* Ba3Ta2S6 (Pm), (001) surface: r2SCAN+rVV10 E_surf 0.40 J/m2
* orthorhombic GeS2 (100) surface: r2SCAN+rVV10 E_surf 0.46 J/m2
* orthorhombic ZnSiN2 (120) surface: DFT (r2SCAN) E_surf 2.22 J/m2
* Al5La3O12 garnet (100) surface: DFT (r2SCAN) E_surf 1.39 J/m2
* Ti7PdSi16O48 (100) surface (P1, No. 1): DFT (r2SCAN) (remark: may be polar) E_surf 0.63 J/m2
* Na2Ba4O10 (10-1) surface (C2/m, No. 12): DFT (r2SCAN) E_surf 0.45 J/m2
* MnSrSiO5 (100) surface (C2/c, No. 15): DFT (r2SCAN) E_surf 0.65 J/m2
* Sb4Te3Se3 (010) surface (Cm, No. 8): r2SCAN+rVV10 (remark: perhaps lowered by a distortion) E_surf 0.41 J/m2
* Nb8TaC3P5SBr (0001) surface (R3m, No. 160): r2SCAN+D4 E_surf 0.17 J/m2
* SrAcAlTiO6 (P42/mmc), (102) surface: DFT (r2SCAN) E_surf 1.50 J/m2
* Nb2B (001) surface (I4/mcm, No. 140): DFT (r2SCAN) E_surf 2.71 J/m2
* Si3O6S (1-10) surface (P1, No. 1): DFT (r2SCAN) (remark: may be polar) E_surf 1.22 J/m2